Simulation summary

Task: estimate the r2SCAN+U and HSE06 result for Ni₂O₇S (Pmn2₁, no. 31).
Answer: elastic constant (C11) 208 GPa, elastic constant (C12) 70.6 GPa, elastic constant (C13) 59.3 GPa, elastic constant (C22) 123 GPa, elastic constant (C23) 65.5 GPa and elastic constant (C33) 152 GPa

Q: What does r²SCAN give for HfTi2Ni4Sb4 (I-42m)?
A: The elastic constant (C11) is 220 GPa, the elastic constant (C12) is 79.9 GPa, the elastic constant (C13) is 78.9 GPa, the elastic constant (C33) is 204 GPa, the elastic constant (C44) is 67.5 GPa and the elastic constant (C66) is 75.0 GPa.

Q: What does r2SCAN+rVV10 and r2SCAN give for SnAg₂SiTe₄ (Fmm2, no. 42)?
A: The elastic constant (C11) is 47.6 GPa, the elastic constant (C12) is 21.5 GPa, the elastic constant (C13) is 26.8 GPa, the elastic constant (C22) is 115 GPa, the elastic constant (C23) is 34.0 GPa and the elastic constant (C33) is 40.8 GPa.

Q: What does r²SCAN give for Al₂Y₆SiS₁₄ (P3, no. 143)?
A: The elastic constant (C11) is 124 GPa, the elastic constant (C12) is 38.7 GPa, the elastic constant (C13) is 55.2 GPa, the elastic constant (C33) is 72.7 GPa, the elastic constant (C44) is 40.8 GPa and the elastic constant (C14) is 4.1 GPa.

Q: What does r2SCAN+rVV10 and r2SCAN give for POF (P2₁, no. 4)?
A: The elastic constant (C11) is 22.0 GPa, the elastic constant (C12) is 0.7 GPa, the elastic constant (C13) is 4.0 GPa, the elastic constant (C22) is 48.4 GPa, the elastic constant (C23) is 11.0 GPa and the elastic constant (C33) is 21.5 GPa.

Q: What does r²SCAN give for Zn₂CdO₃ (Cc, no. 9)?
A: The elastic constant (C46) is -17.2 GPa.

Q: What does r2SCAN+rVV10 and r2SCAN give for HgZnSeS (R3m)?
A: The elastic constant (C11) is 93.5 GPa, the elastic constant (C12) is 49.9 GPa, the elastic constant (C13) is 46.6 GPa, the elastic constant (C33) is 111 GPa, the elastic constant (C44) is 16.7 GPa and the elastic constant (C14) is -7.4 GPa.

Q: What does r²SCAN give for Ag₃NSeO₃ (R3c, no. 161)?
A: The elastic constant (C11) is 80.2 GPa, the elastic constant (C12) is 52.0 GPa, the elastic constant (C13) is 42.2 GPa, the elastic constant (C33) is 64.6 GPa, the elastic constant (C44) is 10.4 GPa and the elastic constant (C14) is 7.6 GPa.

Task: estimate the r2SCAN and HSE06 result for KCuCO₃F (Pmc2₁, no. 26).
Answer: elastic constant (C44) 36.2 GPa, elastic constant (C55) 18.8 GPa and elastic constant (C66) 15.3 GPa

Q: What does r²SCAN give for ZrSrTeO₆ (P312, no. 149)?
A: The elastic constant (C11) is 219 GPa, the elastic constant (C12) is 113 GPa, the elastic constant (C13) is 52.1 GPa, the elastic constant (C33) is 94.8 GPa, the elastic constant (C44) is 38.8 GPa and the elastic constant (C15) is -13.3 GPa.

Q: What does r2SCAN+U and HSE06 give for Co₂La₃CaO₈ (Cm, no. 8)?
A: The elastic constant (C11) is 240 GPa, the elastic constant (C12) is 107 GPa, the elastic constant (C13) is 112 GPa, the elastic constant (C22) is 234 GPa, the elastic constant (C23) is 91.3 GPa and the elastic constant (C33) is 182 GPa.

Q: What does r²SCAN give for VTaBaO₆ (P3, no. 143)?
A: The elastic constant (C15) is 19.2 GPa.

Task: estimate the r2SCAN+U and HSE06 result for Cr₂GaInO₆ (R3, no. 146).
Answer: elastic constant (C11) 373 GPa, elastic constant (C12) 171 GPa, elastic constant (C13) 145 GPa, elastic constant (C33) 302 GPa, elastic constant (C44) 110 GPa and elastic constant (C14) -1.9 GPa

Task: estimate the r²SCAN result for V₅Rb₃O₁₄ (P31m, no. 157).
Answer: elastic constant (C11) 132 GPa, elastic constant (C12) 70.5 GPa, elastic constant (C13) 21.7 GPa, elastic constant (C33) 25.7 GPa, elastic constant (C44) 17.4 GPa and elastic constant (C15) -1.1 GPa

Task: estimate the r2SCAN+U and HSE06 result for V5O12 (C2).
Answer: elastic constant (C46) 3.3 GPa

Q: What does r2SCAN+rVV10 and r2SCAN give for Mg₂TeSe (P3m1, no. 156)?
A: The elastic constant (C11) is 64.6 GPa, the elastic constant (C12) is 35.8 GPa, the elastic constant (C13) is 30.3 GPa, the elastic constant (C33) is 68.5 GPa, the elastic constant (C44) is 12.7 GPa and the elastic constant (C14) is -1.0 GPa.